{"formula": "MoVFeO7", "sg": "P-1, no. 2", "xc": "r2SCAN+U", "elastic stiffness constant C24 [GPa]": -0.4, "elastic stiffness constant C25 [GPa]": -6.2, "elastic stiffness constant C26 [GPa]": -10.4, "elastic stiffness constant C34 [GPa]": -6.4, "elastic stiffness constant C35 [GPa]": -22.5, "elastic stiffness constant C36 [GPa]": 1.2}
{"formula": "In4Pd2Ir", "sg": "I4/mmm, no. 139", "xc": "r2SCAN", "elastic stiffness constant C11 [GPa]": 146, "elastic stiffness constant C12 [GPa]": 125, "elastic stiffness constant C13 [GPa]": 117, "elastic stiffness constant C33 [GPa]": 150, "elastic stiffness constant C44 [GPa]": 59.0, "elastic stiffness constant C66 [GPa]": 49.2}
{"formula": "pseudocubic Si3P4", "sg": "P-43m", "xc": "r2SCAN", "elastic stiffness constant C11 [GPa]": 137, "elastic stiffness constant C12 [GPa]": 48.8, "elastic stiffness constant C44 [GPa]": 76.9}
{"formula": "Fe3Co2", "sg": "P4/mmm", "xc": "r2SCAN", "elastic stiffness constant C11 [GPa]": 298, "elastic stiffness constant C12 [GPa]": 154, "elastic stiffness constant C13 [GPa]": 142, "elastic stiffness constant C33 [GPa]": 292, "elastic stiffness constant C44 [GPa]": 134, "elastic stiffness constant C66 [GPa]": 139}
{"formula": "Ca3Si8P14", "sg": "P2_1/c, no. 14", "xc": "r2SCAN", "elastic stiffness constant C11 [GPa]": 138, "elastic stiffness constant C12 [GPa]": 19.7, "elastic stiffness constant C13 [GPa]": 22.5, "elastic stiffness constant C22 [GPa]": 87.4, "elastic stiffness constant C23 [GPa]": 38.7, "elastic stiffness constant C33 [GPa]": 110}
{"formula": "Bi4Rh2Ca3", "sg": "C2/m, no. 12", "xc": "r2SCAN+rVV10", "elastic stiffness constant C11 [GPa]": 69.0, "elastic stiffness constant C12 [GPa]": 52.3, "elastic stiffness constant C13 [GPa]": 36.6, "elastic stiffness constant C22 [GPa]": 98.7, "elastic stiffness constant C23 [GPa]": 37.1, "elastic stiffness constant C33 [GPa]": 68.9}
{"formula": "Ni2CaSi", "sg": "Pmmn, no. 59", "xc": "r2SCAN", "elastic stiffness constant C44 [GPa]": 20.6, "elastic stiffness constant C55 [GPa]": 14.7, "elastic stiffness constant C66 [GPa]": 70.5}
{"formula": "GaIrLa3", "sg": "P-1, no. 2", "xc": "r2SCAN", "elastic stiffness constant C11 [GPa]": 68.3, "elastic stiffness constant C12 [GPa]": 34.6, "elastic stiffness constant C13 [GPa]": 32.7, "elastic stiffness constant C22 [GPa]": 73.3, "elastic stiffness constant C23 [GPa]": 29.0, "elastic stiffness constant C33 [GPa]": 70.3}
{"formula": "IrFeSrO5", "sg": "P-1, no. 2", "xc": "r2SCAN+U", "elastic stiffness constant C45 [GPa]": 17.2, "elastic stiffness constant C46 [GPa]": 11.3, "elastic stiffness constant C56 [GPa]": 13.5}
{"formula": "Ga2Y5", "sg": "C2/c, no. 15", "xc": "r2SCAN", "elastic stiffness constant C11 [GPa]": 90.7, "elastic stiffness constant C12 [GPa]": 27.2, "elastic stiffness constant C13 [GPa]": 37.3, "elastic stiffness constant C22 [GPa]": 79.5, "elastic stiffness constant C23 [GPa]": 43.9, "elastic stiffness constant C33 [GPa]": 101}
{"formula": "Al2AuZr", "sg": "Cmcm, no. 63", "xc": "r2SCAN", "elastic stiffness constant C11 [GPa]": 211, "elastic stiffness constant C12 [GPa]": 99.4, "elastic stiffness constant C13 [GPa]": 105, "elastic stiffness constant C22 [GPa]": 220, "elastic stiffness constant C23 [GPa]": 73.7, "elastic stiffness constant C33 [GPa]": 192}
{"formula": "YSi", "sg": "Pnma, no. 62", "xc": "r2SCAN", "elastic stiffness constant C44 [GPa]": 65.2, "elastic stiffness constant C55 [GPa]": 66.4, "elastic stiffness constant C66 [GPa]": 96.1}
{"formula": "Ni3CoLa4", "sg": "Pmm2, no. 25", "xc": "r2SCAN", "elastic stiffness constant C11 [GPa]": 76.7, "elastic stiffness constant C12 [GPa]": 43.0, "elastic stiffness constant C13 [GPa]": 36.0, "elastic stiffness constant C22 [GPa]": 71.5, "elastic stiffness constant C23 [GPa]": 54.5, "elastic stiffness constant C33 [GPa]": 53.5}
{"formula": "Sr2GeSe2S2", "sg": "Ama2, no. 40", "xc": "r2SCAN+rVV10", "elastic stiffness constant C44 [GPa]": 21.8, "elastic stiffness constant C55 [GPa]": 24.5, "elastic stiffness constant C66 [GPa]": 21.4}
{"formula": "SnSb3Te6", "sg": "Cm, no. 8", "xc": "r2SCAN+rVV10", "elastic stiffness constant C46 [GPa]": 4.1}
{"formula": "PtRuO4", "sg": "Cmmm", "xc": "r2SCAN", "elastic stiffness constant C11 [GPa]": 508, "elastic stiffness constant C12 [GPa]": 42.7, "elastic stiffness constant C13 [GPa]": 194, "elastic stiffness constant C22 [GPa]": 512, "elastic stiffness constant C23 [GPa]": 178, "elastic stiffness constant C33 [GPa]": 570}